Simulation summary

According to MS-B86bl, Co2C [Pnnm] (-1.5% biaxial strain in the (001) plane) has a computed band gap of 0.00 eV.
According to PBEsol, rhombohedral Zn2Mg3Se5 [R-3m] has a Θ_D (elastic) of 336.4 K.
At the CAM-B3LYP level, ScInGa2N4 [P3m1] (at 3 GPa) shows a computed band gap of 5.27 eV.
According to PBEsol, cubic CdMgRb2F6 [Fm-3m] (+2.25% biaxial strain in the (001) plane) has a lowest Γ-point phonon frequency excluding acoustic modes (imaginary reported as negative) of 60.93 1/cm, a ⟨ε_∞⟩ of 2.331, a long-wavelength refractive index n_∞ averaged over polarisation directions of 1.527 and a birefringence Δn (n_e − n_o) of -0.002.
At the HSE06 level, orthorhombic GaZn2LiSr [Imm2] shows a computed band gap of 0.00 eV.
At the vdW-DF3-opt2 level, tetragonal SnPt2ZrCa [I-4m2] shows a density of states within about 0.2 eV of the Fermi energy of 0.608 states/eV per atom.
At the r2SCAN level, hexagonal AlAg3B8 [P6/mmm] shows a density of states within about 0.4 eV of the Fermi energy of 0.216 states/eV per atom.
According to PBEsol, rhombohedral PbMgF6 [R-3] has a lowest Γ-point phonon frequency excluding acoustic modes (imaginary reported as negative) of -193.9 1/cm, a ⟨ε_∞⟩ of 3.210 and a long-wavelength refractive index n_∞ averaged over polarisation directions of 1.792.
At the DD-RSH-CAM level, BAlAs2 [Pmm2] (-3% biaxial strain in the (001) plane) shows a computed band gap of 0.85 eV.
According to SevenNet-l3i5 (machine-learned potential), rhombohedral NiCo3NbTa [R3m] has a ΔH_f of -0.23 eV atom⁻¹.
At the PET-OMat-S (machine-learned potential) level, B20 MnSi (+2.25% biaxial strain in the (001) plane, other dimensions held) shows a lowest Γ-point phonon frequency excluding acoustic modes (imaginary reported as negative) of 186.6 1/cm.
At the r2SCAN level, rhombohedral GaNi2La [R-3m] shows an average volume per atom of 18.2 Å³ per atom.